compound & functional & min. Ir-Ir interatomic distance, d$_{min}$ [Å] \\
\hline
Σ37 (610)[001] symmetric tilt grain boundary in fcc Ir & r2SCAN & 2.35 \\